DFT results

SrCu2Sb2 (P-4m2, tetragonal) by GGA-PBE -> formation energy -0.1 eV/atom
GaAlP2 (Cm), Cm order with 44% unlike pairs by r²SCAN -> formation energy -0.6 eV/atom
Zn8S7Se (P3m1) by DFT-LDA -> formation energy -0.9 eV/atom
Ca2In2O5 (Ima2) by DFT-LDA (remark: doubtful: it includes the strain energy of another functional's geometry) -> formation energy -2.5 eV/atom
Rb2LaV2O7 (P-1) by PBE+U -> formation energy -2.7 eV/atom
TaIrS4 (P2/m) by PBE+D3(BJ) -> formation energy -0.8 eV/atom
Li6NbAsO8 (P2, monoclinic) by SevenNet-l3i5 (machine-learned potential) -> formation energy -2.1 eV/atom
HgZnTe2 (R3m) by PET-OMAD-S (machine-learned potential) -> formation energy -0.2 eV/atom
ScAlP2 (R3m, rhombohedral) by GGA-PBEsol (remark: doubtful: it includes the strain energy of another functional's geometry) -> formation energy -0.7 eV/atom
TaTiCSi (R3m, rhombohedral) by DFT-LDA -> formation energy -0.7 eV/atom
LiZnCoF6 (P4_2nm, tetragonal) by PBE+U -> formation energy -2.6 eV/atom
Sr4SiIBr3 (P-43m, cubic) by rSCAN (remark: doubtful: it includes the strain energy of another functional's geometry) -> formation energy -1.5 eV/atom